First-principles data

SevenNet-0 (machine-learned potential) predicts that Hf3Se (Cmcm) (remark: doubtful: it relaxed to a cell whose proportions differ from the given one's by over 8%) has a GH of 35.29 GPa, a Young's modulus (Voigt–Reuss–Hill average) of 96.09 GPa, a polycrystalline Poisson's ratio ν (Hill average) of 0.361, a longitudinal sound velocity vl (polycrystalline) of 3.653 km/s, an aggregate shear-wave velocity VS of 1.701 km/s and a Debye temperature from elastic constants of 207.0 K.
SevenNet-l3i5+D3(BJ) (machine-learned potential) predicts that SeP2O6F2 (P-3) has a GH of 22.85 GPa, a Young's modulus (Voigt–Reuss–Hill average) of 55.19 GPa, a C11 of 83.75 GPa, a C12 of 14.38 GPa, a C13 of 16.21 GPa and a C33 of 38.92 GPa.